Simulation summary

Formula & System & Method & Remark & Result \\
\hline
ZrSiO$_4$ in the amorphous state & one N2 molecule, at one cell's bottleneck, in a ring of 1 Zr, 6 Si and 7 O atoms, centred 1.69 Å from the nearest atom of the undisturbed glass, closest contact N to O 2.46 Å & r2SCAN+rVV10 & a learned potential made the glass & length of the hop over the barrier 5.6 Å; largest net move of an atom of the glass in the hop over the barrier 1.0 Å; barrier of that single hop from its shallower side (at coarser settings) 0.43 eV; barrier of that single hop from its deeper side (at coarser settings) 2.01 eV \\
exchange reaction AlH$_2$Cl(g) + SiH$_4$(g) → AlH$_3$(g) + SiH$_3$Cl(g) & - & ωB97X-D3(BJ) & - & Al-H distance (new bond in the first product) 1.59 Å; Al-H Mayer bond order (new bond in the first product) 0.95; Hirshfeld charge on the Al in the first product 0.49 e; Si-Cl distance (new bond in the second product) 2.05 Å; Si-Cl Mayer bond order (new bond in the second product) 1.13; Hirshfeld charge on the Si in the second product 0.34 e \\